First-principles data

Task: estimate the DFT (r2SCAN) result for HfZrAgAu [P4mm].
Answer: volume 19.6 A^3/atom

Task: estimate the r2SCAN+rVV10 result for silver lead plutonium chloride (Ag2PbPuCl8) [P-1, triclinic].
Answer: volume 27.2 A^3/atom

Q: What does DFT (r2SCAN) give for Ca5Ag2Sn [I4/mcm]?
A: The volume is 30.1 A^3/atom.

Q: What does DFT (r2SCAN) give for YZr2Ga6 intermetallic [P6/mmm, hexagonal]?
A: The volume is 18.6 A^3/atom.